Cu₂CdGeSeS₃ (#8), Cm-ordered, unlike-pair fraction 67% by r²SCAN => atomic volume 21 Å³ per atom
carbon oxysulfide (#160), under an applied pressure of 0.5 GPa by r2SCAN+D3(BJ) => computed direct gap Eg,dir 5.134 eV
Fe₃Co₂Ni (#164) by revTPSS => density of states N(E) averaged over approximately EF ± 0.2 eV 1.212 states/eV per atom, spin polarization near the Fermi level -75.47 %, largest atomic spin magnetic moment 2.817 μ_B
SrSnZnSb₂ (#36) by GGA-PBEsol => density of states N(E) averaged over approximately EF ± 0.2 eV 0.166 states/eV per atom
Cd4GeSiO8 (P2/m), +0.8% biaxial strain in the (010) plane by HSE (remark: doubtful: two programs disagree under PBEsol) => reciprocal of the direction-averaged inverse hole effective mass 1.822 mₑ
RbGaHf₂O₆ (#123), +1.5% (110) biaxial strain by r²SCAN => (110) out-of-plane strain -0.834 %
Sc3GaAl3N7 (R3m) by GGA-PBEsol => electron effective mass m* 0.43 mₑ
Ta₂Ag₃ (#139) by GGA-PBEsol => bulk modulus K 165 GPa